First-principles data

Within DD-RSH-CAM, a Si substitutional on Se in clausthalite (lead selenide) (remark: this charge state isn't settled) is found to have a r$_{min}$(Si–Se), charge state q = +4 of 2.39 angstrom, a displacement of Si from the lattice site in charge state +4 of 2.55 angstrom, a r$_{min}$(Si–Pb), charge state q = -2 of 2.85 angstrom and a displacement of Si from the lattice site in charge state -2 of 0.01 angstrom.